Simulation summary

At the DLPNO-CCSD(T)/CBS//B3LYP-D4 plus ωB97M-V/SMD solvation level, the aqueous reaction B(NH2)2(NHB(OH)(NH2)) + H3PO4 → B(NH2)3 + P(O)(OH)2(OB(OH)(NH2)) (undissociated solutes at 1 mol L⁻¹ in pure water, no explicit solvent molecules) (remark: checked against only a few measurements) shows a Gibbs energy of reaction at 25 °C of -26.2 kJ/mol.